Within HSE06 on r2SCAN geometries, an H atom (of a hydroxyl; nearest O at 0.997 and 1.57 Å; its O has Ga at 1.88 Å (which has 4 O), Ga at 1.91 Å (5 O)) at interstitial H (charge +1; as a hydroxyl; nearest metals Ga at 2.5 Å, Ga at 2.6 Å, Ga at 2.6 Å, Ga at 2.7 Å and Ga at 3.3 Å) in amorphous gallium-zinc oxide (5:1 Ga:Zn) (remark: such values missed their lab check, which had only other elements; a learned potential made the glass; includes a lasting rearrangement of the glass) is found to have a quadrupole coupling C_Q of ²H of 0.194 MHz and a field-gradient asymmetry η of 0.05.
Within PBEsol ΔSCF on r2SCAN+rVV10 geometries, a Cl atom (bonded to Hf, and to In of the surface) of intact adsorbed HfCl4 on uncovered (111) face of In2O3 in its bixbyite form (coverage 0.56 per nm²) (remark: its lab check passed, but had no case like this; partly dissociated, with a bond stretched by over 18%; at best metastable, as a reacted form is lower) is found to have a core-level Cl 2p3/2 binding energy (from the vacuum level of the adsorbate-free surface, calibrated to one measured line) of 203.72 eV.
Within ωB97M-V/C-PCM//B3LYP-D4, Si–Si bond cleavage in the silicon cluster model SiH(OH)2-SiH3 by OH⁻ in the presence of N(CH3)4⁺ in aqueous solution (3 further explicit waters, etchant at 1 mol/L, its parts already together, associative path) (remark: this method missed its lab check; rough, as its top isn't a saddle) is found to have a Gibbs energy barrier at 25 °C (largest rise from the reactants or any minimum reached first) of 48.4 kJ/mol and a log10 of the Eyring rate per bond in s⁻¹ (25 °C, 1 mol/L of preassociated etchant) of 4.3.
Within DFT-HSE06, an N dangling bond (backed by two Si and one Ga) with added H near the interface of Si3N4 on the polar faces of Al0.25Ga0.75N (1.1 Å into the amorphous Si3N4 from interface 1, the metal face, (0001), of Al0.25Ga0.75N against Si3N4) (remark: one site in one model; shallow levels aren't counted; a lower structure may be missing; the carrier is trapped on other atoms nearby) is found to have a stable charge with the Fermi level at the VBM of Al0.25Ga0.75N of 1 e and a stable charge with the Fermi level at the CBM of Al0.25Ga0.75N of 0.00 e.